## O solute at the (10-13)[1-210] STGB in hcp Ru, interstitial impurity, 4.5 impurity atoms per nm²
LAK + Landauer transport results
remark: the same calculation in r2SCAN missed its lab check on pure metals' clean boundaries; may not be converged
specific resistance added to the clean boundary's: 0.282 fΩ m²
specific resistance: 0.601 fΩ m²
mean electron reflection probability: 51.5 %
Landauer conductance per area: 0.8569 ×10¹⁵ S/m²